Simulation summary

Sr2H3B5O11 in C2, neutral B vacancy (site 3 of 3), 42-atom cell | r²SCAN | net μ_spin per cell: 1 μ_B | largest atomic spin magnetic moment: 0.600 μ_B
Ru₂CoNi₂Al₃ in R3m, #160, neutral cobalt-site vacancy, 32-atom supercell | HSE06 | density of states within about 0.4 eV of the Fermi energy: 0.264 states/eV per atom | DOS spin polarization near EF: -24.87 % | net μ_spin per cell: 10.37 μ_B | largest atomic spin magnetic moment: 2.422 μ_B